Computed values

Crystal, Space group, Case, Method, Density of electronic states g(E) within roughly 0.4 eV on either side of the Fermi level [states/eV per atom]
La₂Pt₂Pd₄B, I4/mmm, -, WC, 0.353
TaMoS₃Se, Cm, "Cl(S) (site 1 of 3), 1 in 18", r2SCAN, 0.428